Simulation summary

r²SCAN+rVV10 run on Ba2CoZnN [No. 123] finished: energy of formation = -0.32 eV/atom